Within r²SCAN-L, Mg2Cu3P (R-3m) is found to have a ΔEf of -0.17 eV per atom.